Computed values

Within r2SCAN, an O atom (bonded to 3 Ga; 2.77 Å from the defect) at an O vacancy (charge +2; the missing O was bonded to 3 Ga; nearest metals Ga at 1.6 Å, Ga at 2.0 Å, Ga at 2.1 Å, Ga at 3.6 Å and Ga at 3.6 Å) in amorphous Ga2O3 (remark: such values missed their lab check; a learned potential made the glass; includes a lasting rearrangement of the glass) is found to have a ¹⁷O NMR quadrupolar coupling parameter C_Q of 5.40 MHz and an electric-field-gradient (EFG) asymmetry η of 0.10.
An O atom (bonded to 3 In; 3.46 Å from the defect) at an O vacancy (charge 0; the missing O was bonded to 3 Ga; nearest metals Ga at 1.5 Å, In at 2.2 Å, Ga at 2.8 Å, Ga at 2.9 Å and Ga at 3.4 Å) in amorphous In-Ga oxide (In:Ga = 1:2) was studied in r2SCAN (remark: such values missed their lab check; a learned potential made the glass), where its ¹⁷O NMR quadrupolar coupling parameter C_Q equals 5.50 MHz and its electric-field-gradient (EFG) asymmetry η equals 0.86.
An O atom (bonded to 1 Ga and 2 Zn at 1.82 to 1.94 Å) in Ga-Zn-O in the amorphous phase (Ga:Zn at. ratio 5:1) (defect-free, quenched sample 7) was studied in HSE06 on r2SCAN geometries (remark: such values missed their lab check; a learned potential made the glass), where its ¹⁷O NMR quadrupolar coupling parameter C_Q equals 4.90 MHz.
Within LAK on r2SCAN geometries, an O atom (bonded to 1 In, 1 Ga and 1 Zn; 3.28 Å from the defect) at an O vacancy holding one H (charge -1; as H on metal; the missing O was bonded to 2 In, 1 Ga and 1 Zn; nearest metals In at 1.8 Å, Zn at 1.9 Å, Ga at 2.3 Å, In at 2.6 Å and Zn at 3.0 Å) in amorphous form of InGaZnO₄ (remark: such values missed their lab check; a learned potential made the glass; it may ionize in a larger cell; metals trap two of the electrons, and in HSE06 such forms are almost never as stable as charge +1) is found to have a ¹⁷O NMR quadrupolar coupling parameter C_Q of 3.64 MHz.